Calculated properties

Q: What does r2SCAN give for tetragonal Zn2NiCo in I4/mmm, no. 139?
A: The EFG tensor eigenvalue Vzz for Co is -0.57 ×10²¹ V/m², the η of the EFG at Co is 0.00, the modulus of the cobalt nuclear quadrupole coupling e²Qq/h is 5.78 MHz, the highest Co NQR frequency is 1.24 MHz, the EFG tensor eigenvalue Vzz for Ni is 2.36 ×10²¹ V/m² and the η of the EFG at Ni is 0.00.

Q: What does r2SCAN give for cubic AuTa5S in F-43m, no. 216?
A: The formation energy per atom is -0.4 eV per atom.